First-principles data

Within PBEsol (partly with r2SCAN force constants) + T-matrix and Boltzmann transport, a nitrogen dopant on a carbon site (N_C) in zinc-blende SiC (charge state +1, free-carrier scattering neglected) (remark: the same calculation in r2SCAN missed its lab check on dopants that give free carriers; the defect's scattering is probably a little low; the change in the bonds probably reaches beyond the atoms calculated) is found to have a number density of defects degrading the 300 K lattice thermal conductivity by 10% of 3.2e+20 cm^-3.
Cl on C's site in C (Fd-3m) (charge +1, no free-carrier scattering) was studied in PBEsol (partly with r2SCAN force constants) + T-matrix and Boltzmann transport (remark: the same calculation in r2SCAN missed its lab check on dopants that give free carriers; from a small supercell, whose images affect the defect strongly; the force constants are rough), where its number density of defects degrading the 300 K lattice thermal conductivity by 10% equals 9.5e+17 cm^-3 and its number density of defects degrading the 300 K lattice thermal conductivity by 50% equals 1.4e+19 cm^-3.
A silicon dopant on a tin site (Si_Sn) in rutile SnO2 (defect charge q = 0, orientation-averaged) was studied in PBEsol (partly with r2SCAN force constants) + T-matrix and Boltzmann transport (remark: the same calculation in r2SCAN missed its lab check), where its number density of defects degrading the 300 K lattice thermal conductivity by 10% equals 4.6e+19 cm^-3 and its number density of defects degrading the 300 K lattice thermal conductivity by 50% equals 7e+20 cm^-3.
Within r2SCAN + T-matrix and Boltzmann transport, interstitial Fe in zinc-blende GaAs (F-43m) (neutral, 2 unpaired electrons) (remark: this method missed its lab check; leaves out scattering by the defect's spin or reorientation) is found to have a number density of defects degrading the 300 K lattice thermal conductivity by 10% of 1.5e+19 cm^-3 and a number density of defects degrading the 300 K lattice thermal conductivity by 50% of 2.3e+20 cm^-3.
Within HSE06 (partly with r2SCAN force constants) + T-matrix and Boltzmann transport, interstitial hydrogen (H_i) in GaP (charge state -1, free-carrier scattering neglected) (remark: the same calculation in r2SCAN missed its lab check on dopants that give free carriers; the defect's scattering is probably a little low; may not be converged in the phonon mesh) is found to have a number density of defects degrading the 300 K lattice thermal conductivity by 10% of 1.1e+18 cm^-3 and a number density of defects degrading the 300 K lattice thermal conductivity by 50% of 3.6e+19 cm^-3.
Substitutional nitrogen (N_Si) in Si (charge state +1, free-carrier scattering neglected) was studied in HSE06 (partly with r2SCAN force constants) + T-matrix and Boltzmann transport (remark: the same calculation in r2SCAN missed its lab check on dopants that give free carriers), where its number density of defects degrading the 300 K lattice thermal conductivity by 10% equals 2.3e+19 cm^-3 and its number density of defects degrading the 300 K lattice thermal conductivity by 50% equals 5.8e+20 cm^-3.
A zirconium dopant on a boron site (Zr_B) in zinc-blende BN (charge state +1, free-carrier scattering neglected) was studied in PBEsol (partly with r2SCAN force constants) + T-matrix and Boltzmann transport (remark: the same calculation in r2SCAN missed its lab check on dopants that give free carriers; the defect's scattering is probably a little low; from a small supercell, whose images affect the defect strongly), where its number density of defects degrading the 300 K lattice thermal conductivity by 10% equals 2.4e+18 cm^-3 and its number density of defects degrading the 300 K lattice thermal conductivity by 50% equals 4e+19 cm^-3.
A niobium dopant on a silicon site (Nb_Si) in zinc-blende GeSi (F-43m) (ordered configuration, -1 charge state, 2 unpaired spins, carrier scattering excluded) was studied in HSE06 (partly with r2SCAN force constants) + T-matrix and Boltzmann transport (remark: the same calculation in r2SCAN missed its lab check on dopants that give free carriers; leaves out scattering by the defect's spin or reorientation; from a small supercell, whose images affect the defect strongly; the real, disordered material conducts heat much less well), where its number density of defects degrading the 300 K lattice thermal conductivity by 10% equals 1.2e+18 cm^-3 and its number density of defects degrading the 300 K lattice thermal conductivity by 50% equals 2.8e+19 cm^-3.
A boron dopant on an indium site (B_In) in bixbyite In2O3 (Ia-3) (B displaced from the C2 In site (B_i–V_In-like), q = 0) was studied in r2SCAN + T-matrix and Boltzmann transport (remark: this method missed its lab check), where its number density of defects degrading the 300 K lattice thermal conductivity by 10% equals 1.7e+19 cm^-3 and its number density of defects degrading the 300 K lattice thermal conductivity by 50% equals 3.1e+20 cm^-3.
Within HSE06 (partly with r2SCAN force constants) + T-matrix and Boltzmann transport, Hf on In's site in ZnInGaO4 (R3m) (ordered model, charge +1, no free-carrier scattering, averaged over directions) (remark: the same calculation in r2SCAN missed its lab check on dopants that give free carriers; the defect's scattering is probably a little low; the real, disordered material conducts heat much less well) is found to have a number density of defects degrading the 300 K lattice thermal conductivity by 10% of 9.9e+19 cm^-3.
As on Mg's site in MgO (Fm-3m) (charge +1, no free-carrier scattering) was studied in HSE06 (partly with r2SCAN force constants) + T-matrix and Boltzmann transport (remark: the same calculation in r2SCAN missed its lab check on dopants that give free carriers; the defect's scattering is probably a little low), where its number density of defects degrading the 300 K lattice thermal conductivity by 10% equals 4.3e+19 cm^-3 and its number density of defects degrading the 300 K lattice thermal conductivity by 50% equals 6.1e+20 cm^-3.
Sn on Sb's site in AlSb (F-43m) (charge -1, no free-carrier scattering) was studied in r2SCAN + T-matrix and Boltzmann transport (remark: this method missed its lab check on dopants that give free carriers; the defect's scattering is probably a little low; the change in the bonds probably reaches beyond the atoms calculated), where its number density of defects degrading the 300 K lattice thermal conductivity by 10% equals 5.3e+19 cm^-3.